Simulation summary

When monoclinic Sb₄O₂S₂TeSe [Cm, no. 8] is calculated with r2SCAN+D3(BJ)-ATM, the electron effective mass m* is 0.29 mₑ.

We ran GGA-PBEsol on cubic Ba₂AuP [Fm3̄m, no. 225] and found that its lowest zone-center optical phonon frequency (negative if imaginary) is 63.81 cm^-1 and its birefringence n_∥ − n_⊥ relative to the optic axis is 0.000.

We ran HSE06 hybrid DFT on hexagonal CaYPd₄Ga₂ [P6̄m2, no. 187] and found that its N(E) within ~0.2 eV of E_F is 0.431 states/eV per atom.

We ran PET-OMat-S (machine-learned potential) on orthorhombic Y₂PtGe [Amm2, no. 38] and found that its bulk modulus B is 91 GPa.

When tetragonal Sr₂AgAl [P4/mmm, no. 123] is calculated with MACE-MPA-0 (machine-learned potential), the average volume per atom is 31 Å³/atom.

When hexagonal Zr₅NbN₆ [P6̄m2, no. 187] is calculated with AM05, the N(E) within ~0.4 eV of E_F is 0.297 states/eV per atom.

We ran PET-OMat-S (machine-learned potential) on tetragonal Pt₃RhCu₂Al₆ [I4mm, no. 107] (+2% biaxial strain in the (001) plane) (remark: without LO-TO splitting) and found that its ω_max(Γ) is 336 cm^-1.

When monoclinic Hg₂Ge₂P₃As [C2, no. 5] is calculated with HSE06 hybrid DFT, the formation energy from the elements is 0.0 eV atom⁻¹.

When rhombohedral Ag₄CaSb₂ [R3̄m, no. 166] is calculated with r2SCAN meta-GGA, the average volume per atom is 22 Å³/atom.

When monoclinic LuHTeSe [Pm, no. 6] (on the lattice of YHTeSe) is calculated with rVV10, the lowest zone-center optical phonon frequency (negative if imaginary) is 24.54 cm^-1.

We ran r2SCAN meta-GGA on orthorhombic CdZnPbO₄ [Imma, no. 74] and found that its average volume per atom is 13 Å³/atom.

When monoclinic CaGeS₂ [Pm, no. 6] is calculated with GW (G₀W₀@HSE06), the computed E_g is 1.1 eV.

We ran PET-OMat-S (machine-learned potential) on hexagonal MgYCu₂ [P6₃/mmc, no. 194] and found that its G_H is 23.42 GPa, its Young's modulus (Voigt–Reuss–Hill average) is 62.92 GPa, its c11 is 95.41 GPa, its c12 is 55.01 GPa, its c13 is 49.41 GPa and its c33 is 104.5 GPa.

When tetragonal LaAg₂GeSi [I4mm, no. 107] (+2.4% biaxial strain in the (001) plane, other dimensions held) is calculated with HSE06 hybrid DFT, the N(E) within ~0.2 eV of E_F is 0.224 states/eV per atom, the strain energy per atom is 14.25 meV/atom and the half-trace of the in-plane stress tensor (compression negative) is 4.330 GPa.

When Ti3NbMoGa3 [P4mm] is calculated with SevenNet-l3i5 (machine-learned potential) (remark: doubtful: it relaxed to a cell whose proportions differ from the given one's by over 8%), the average volume per atom is 16 Å³/atom.

We ran r2SCAN meta-GGA on tetragonal Ta₂Hf₂Ru [I4/mmm, no. 139] and found that its bulk modulus B is 149 GPa.

We ran GGA-PBEsol on hexagonal Ti₃Ni₂Ag₃ [P6̄2m, no. 189] and found that its bulk modulus B is 145 GPa.

We ran MS1 on cubic Gd₂Rh₆BC [Fm3̄m, no. 225] and found that its formation energy from the elements is -0.6 eV atom⁻¹.

We ran MACE-MPA-0 (machine-learned potential) on orthorhombic Mg₅TeSe₄ [Immm, no. 71] and found that its G_H is 37.17 GPa, its Young's modulus (Voigt–Reuss–Hill average) is 91.91 GPa, its Voigt-Reuss-Hill Poisson ratio ν_VRH is 0.236, its aggregate compressional wave velocity V_P is 5.022 km/s, its transverse sound velocity v_t of the polycrystalline aggregate is 2.950 km/s and its Debye temperature from elastic constants is 347.6 K.

When tetragonal BaAgAl [P4/nmm, no. 129] is calculated with r2SCAN meta-GGA, the average volume per atom is 30 Å³/atom.

When tetragonal BaZn₃In [I4mm, no. 107] is calculated with r2SCAN meta-GGA (remark: without LO-TO splitting), the ω_max(Γ) is 152 cm^-1.

We ran DFT-LDA on tetragonal ScZrRh₂ [P4/mmm, no. 123] and found that its formation energy from the elements is -0.9 eV atom⁻¹.

We ran GGA-PBEsol on Fe6Sn3SiGe2 [Immm] and found that its crystal density is 9.201 g/cm³, its average distance from each atom to its closest neighbor is 2.550 angstrom, its cell parameter a is 4.179 angstrom, its b lattice parameter is 5.927 angstrom, its lattice parameter c is 12.60 angstrom and its average distance d_avg from Ge to the 8 nearest atoms is 2.578 angstrom.

When tetragonal CoPt₅Fe₂ [I4/mmm, no. 139] is calculated with HSEsol, the magnetic moment is 1.5 Bohr magnetons per atom.

When rhombohedral Ti₂W₃ [R3̄m, no. 166] is calculated with r2SCAN+rVV10, the computed E_g is 0.0 eV.

We ran SOGGA11 on orthorhombic In₃GaSbAs₃ [Amm2, no. 38] and found that its G_H is 18.90 GPa, its Young's modulus (Voigt–Reuss–Hill average) is 50.85 GPa, its Voigt-Reuss-Hill Poisson ratio ν_VRH is 0.345, its empirically estimated Vickers hardness is 2.854 GPa, its aggregate compressional wave velocity V_P is 3.829 km/s and its transverse sound velocity v_t of the polycrystalline aggregate is 1.861 km/s.

We ran HSE06 hybrid DFT on Mg2BeHgZn2TeS5 [P1] and found that its computed E_g is 2.5 eV.

We ran PET-OMat-S (machine-learned potential) on cubic TaCu₂Al [Fm3̄m, no. 225] (remark: without LO-TO splitting) and found that its ω_max(Γ) is 261 cm^-1.

We ran r2SCAN-L on hexagonal Nb₄InC₂Te [P6̄m2, no. 187] and found that its average volume per atom is 16 Å³/atom.

When cubic Pt₆AuAs [Fm3̄m, no. 225] is calculated with SCAN+rVV10, the average volume per atom is 15 Å³/atom.

When orthorhombic Ag₂AsOF₅ [Imm2, no. 44] is calculated with HSE06 hybrid DFT, the computed minimum direct band gap is 3.314 eV.

When Cu2Au2Ag [C2/c] (+0.75% biaxial strain in the (001) plane) is calculated with HSE03, the average volume per atom is 16 Å³/atom.